Simulation summary

- m-ZrO2(-111) (hydroxylated, 4.5 bridging OH per nm²), ordered monolayer of the silanetriol C12H28O3Si (O-H* + R-Si(OH)3 → O-Si(OH)2R* + H2O, R = dodecyl), packing density 4.51 molecules/nm², 2 per supercell: optB88-vdW on rev-vdW-DF2 geometries (remark: this kind of calculation missed its lab check; such changes were mostly too negative; the silanes aren't cross-linked; includes a rearrangement of the surface) work function change upon coating (vacuum level shift, no band bending) 0.75 eV
- HfO2/SiO2:N/Si(001), model's only Hf atom bonded to seven O and one N in the amorphous HfO2 in a stack: PBEsol on HSE06 geometries (remark: atoms' shifts narrowly missed their lab check; one small model of the interface; the frozen core made Hf's shifts 21% too large in test molecules) Hf 4f initial-state CLS with respect to the average line position in the a-HfO2 interior 0.50 eV
- 4H-SiC (P63mc) at a substitutional Pb doping level of 7.6×10²⁰/cm³ (1.56% of Si lattice sites), neutral dopants periodically arranged on hexagonal sites (4 C neighbors, symmetry 3m), undoped lattice constants from r2SCAN, SOC omitted: HSE06 on r2SCAN geometries (remark: not checked against measurements; another form is close in energy, and other methods may prefer it) doping-induced shift of the lowest level of the split conduction band edge -0.017 eV, CB-edge spectral weight in the lowest split level 29 %, shift of the second-lowest split CBM level upon doping 0.025 eV, spectral weight of the second-lowest level of the split conduction band edge 62 %
- amorphous oxide with a metal composition of In:Ga:Zn = 5:1:3, 13 O atoms (those within 4 Å of the defect) at an O vacancy holding one H (charge +1; as H on metal; the missing O was bonded to 2 In and 2 Zn; nearest metals In at 1.9 Å, Zn at 2.0 Å, Zn at 2.4 Å, In at 2.6 Å and Ga at 3.5 Å): r2SCAN (remark: not checked against measurements; a learned potential made the glass; without the cell's charged background, about 0.2 eV higher per unit of positive charge) average O 1s XPS binding-energy shift (initial-state approximation, referenced to the same atoms without the defect) 0.07 eV
- bilayer of a-HfO2 on top of a-InGa3Zn2O8, O atom (bonded to 1 H at 0.97 Å and 1 Ga at 1.88 Å with an angle of 107°; bonded to the added H; 6.2 Å into the amorphous InGa3Zn2O8 from the interface) at an O vacancy with added 2 H (charge +4; 6.2 Å into the amorphous InGa3Zn2O8 from the interface) in a stack: HSE06 ΔSCF (remark: atoms' shifts narrowly missed their lab check; one small model of the interface; includes a wider rearrangement of the stack; atoms move off their sites; the passivant doesn't stay bonded at the defect) O 1s chemical shift relative to the same atom in the absence of the defect 1.52 eV
- gas-phase formation of TaBr3Cl2 and HBr from TaBr4Cl and HCl by protonolysis: transition-state theory with Eckart tunneling on CCSD(T)//ωB97X-D3(BJ) (remark: the same calculation in ωB97M-V missed its lab check on rates; its basis overbinds saddles with such heavy atoms, so the barrier is probably too low) log10 of the high-pressure-limit rate constant (cm³ molecule⁻¹ s⁻¹) at 100 °C -15.7, log10 of the high-pressure-limit rate constant (cm³ molecule⁻¹ s⁻¹) at 200 °C -15.2, log10 of the high-pressure-limit rate constant (cm³ molecule⁻¹ s⁻¹) at 300 °C -14.8, log10 of the high-pressure-limit rate constant (cm³ molecule⁻¹ s⁻¹) at 400 °C -14.4
- surface-hydroxylated (0001) α-Al2O3 (areal density of bridging OH = 15.3 nm⁻²), O atom (in C3H8AlO2; bonded to C and Al; accepting an H bond from O) of the adsorbed product of the step O-AlMe(OiPr)* + H2O → O-Al(OH)(OiPr)* + CH4 (earlier: AlMe2(OiPr) monomer binds at O-H and loses Me as CH4), surface coverage 0.73 nm⁻²: r2SCAN on r2SCAN+rVV10 geometries (remark: the product may have lower forms) change in adsorbate Bader electron population from the ground state to the core-hole state (overestimates electron transfer) 0.15
- the aqueous cleavage of the Si-N bond of Si(NHSiH3)2F-NHSiH3 (a cluster model of silicon nitride) by water (helped by H2SO4), 3 further explicit waters, etchant at 1 mol/L, its parts already together, associative path: PBE0-D3(BJ)/SMD//B3LYP-D4 (remark: this method missed its lab check; the change with temperature is unreliable; another of the molecules may react from a side branch more easily; ωB97M-V's Si-N barriers are far below those from measured etch rates) log10 k (Eyring, per bond, k in s⁻¹, 80 °C, 1 M preassociated etchant) 5.6
- free-standing Hf0.5Zr0.5O2 slab (parent phase: antipolar orthorhombic Pbca, orientation: (211), cation layers: 5), indexing cell 10.0 × 5.2 × 5.1 Å, alternate-plane Hf/Zr order, substitution per face: 4 NH for O per 90 Å²: LDA on r2SCAN+rVV10 geometries (remark: not checked against measurements) E_surf (mean of both faces, relative to the crystal and free NH3 and H2O at 0 K) 2.2 J m⁻², total energy referenced to the monoclinic (P21/c) bulk crystal and isolated NH3 and H2O at T = 0 K 639.3 meV per cation, energy of the uncleaved crystal above the bulk monoclinic phase (space group P21/c) 26.8 meV per cation, energy per O-to-NH exchange on the clean film by reaction with NH3 and loss of H2O (products minus reactants) 0.965 eV
- cubic InAl3As4 [No. 215], Pb(Al) center, alloy with ordered site occupancies, growth conditions best suited to forming the defect, μ_Pb − μ_Pb(elemental) = -0.18 eV, μ_Al − μ_Al(elemental) = -1.24 eV: r2SCAN with HSE06 band edges (remark: not checked against measurements) formation energy at the VBM for charge state +1 -0.19 eV, formation energy at the VBM for charge state 0 1.15 eV, formation energy at the VBM for charge state -1 2.93 eV, defect formation energy at mid-gap 0.89 eV
- clean AlN(0001)-(2×2) surface with Al adatoms, reaction Si2H6(g) → SiH3* + SiH3* (dissociative adsorption; SiH3 goes to the Al adatom and SiH3 to the Al rest atom) at an adatom and the nearest rest atom (bare Al and bare Al), cell area 1.00 nm²: HSE06-D3(BJ)//r2SCAN+rVV10 (remark: r2SCAN+rVV10 missed its lab check on barriers; one fragment hasn't reached its own site; the saddle may be that of another motion) activation energy from the adsorbed state 0.23 eV, energy of the transition state with respect to the infinitely separated reactants -0.98 eV
- tetragonal Ta2Si [No. 140], (N(i)–v(Ta)) defect complex: PBEsol + defect scattering theory (remark: not checked against measurements; spin-orbit coupling would change it) isotropic average of the dilute-limit defect resistivity per at.% 73.8 μΩ cm per at.%